B3LYP-D3(BJ) saddle energies with OrbMol vibrations in Eyring rates gives HF/TFA (230 °C, 1000 Pa) (remark: the pressure is the additive's, beside 1,000 Pa of HF) a helper's share of the nitride's rate of 0.89 and a log10 of the selectivity for nitride of 4.06.
r²SCAN gives Al2B2O7Sr (space group R-3c) a computed band gap of 5.3 eV.
HSE06 predicts that CrGeTe2 (space group P4/mmm) has a density of 6.37 g/cm³.
VASP (PBEsol) gives the Σ = 5 (310) boundary in gold with two Bi segregants a boundary energy of -0.453 J/m², a work of separation of 1.12 J/m² and a boundary expansion of 2.13 Å.
HSE06 predicts that HLuSe (space group P4/nmm) has a computed band gap of 0.9 eV.
a learned potential, on a structure that the potential relaxed and DFT didn't predicts that Al4MoSi (space group C222_1) has a volume by a learned potential, on a structure that it relaxed and DFT didn't of 14.82 Å³ per atom, a formation energy by a learned potential, on a structure that it relaxed and DFT didn't of -0.158 eV per atom and an energy above rivals by a learned potential, on a structure that it relaxed and DFT didn't of 87 meV per atom.
PBE predicts that Sn3Th5(0001) surface (space group P6_3/mcm) (another termination) has a surface energy of 1.1 J/m².
r²SCAN predicts that Mg2Ni5B2 (space group R-3m) has a volume of 11 Å³ per atom.
r2SCAN+rVV10 gives Th2TlC2Te2 (space group C2/m) a volume of 26 Å³ per atom.
r2SCAN+rVV10 gives IO6Sb (space group P312) a net moment of 0.0 μB per atom.
r²SCAN gives LiAlS2 (lithium aluminum disulfide) (space group Pna2_1) an energy of formation of -1.5 eV per atom.
r²SCAN predicts that F5Sn2Tl (space group P2_1/m) has a hole mass in the heaviest direction of 6.26 mₑ, a holes' distance to the next band at their edge of 0.78 eV, an electrons' least distance to the next band, among the states near their edge of 0.00 eV, a holes' least distance to the next band, among the states near their edge of 0.50 eV, a distance from the electrons' edge to the other spin's of 0.00 eV and a distance from the holes' edge to the other spin's of 0.00 eV.
r2SCAN+rVV10 predicts that Be2F6Hg (space group C2/c) has an energy of formation of -2.8 eV per atom.
r²SCAN predicts that INi2Y2 (space group P6_3/mmc) has an energy of formation of -0.7 eV per atom.
r2SCAN+rVV10 gives AlF6Sc(11-20) surface (space group R-3) a surface energy of 1.1 J/m².
the study of a defect (r2SCAN+rVV10, against HSE06's band edges) gives H at an interstitial site in ordered As2Te0.5Se2.5 (space group P2_1) a defect's formation energy in mid-gap, under the growth that favours it of 1.54 eV.
r²SCAN gives Al3As4BO16 (space group I-4) an energy of formation of -2.1 eV per atom.
r²SCAN gives MoAs (molybdenum monoarsenide) (space group P-6m2) a computed band gap of 0.0 eV.
r2SCAN+rVV10 predicts that LiRuY2(110) surface (space group Fm-3m) has a surface energy of 1.4 J/m².
optB86b-vdW gives AlGaPSe (space group P-3m1) a computed band gap of a free layer of 1.53 eV.
band alignment in G0W0 (on r2SCAN's bands) gives F6InTl(0001) surface (space group R-3) an ionisation energy by G0W0 of 11.88 eV and an electron affinity by G0W0 at the most stable face of 5.92 eV.
r²SCAN gives InGaS3 (space group P-1) an energy of formation of -0.8 eV per atom.
r²SCAN predicts that AgPd2Ra2Tl(11-2) surface (space group Cm) has a surface energy of 0.5 J/m².
r²SCAN gives tetragonal lanthanum oxychloride (space group P4/nmm) a net moment of 0.0 μB per atom.